Calculated properties

[DFT-LDA] orthorhombic ZnRh3 (No. 44): formation energy = -0.22 eV/atom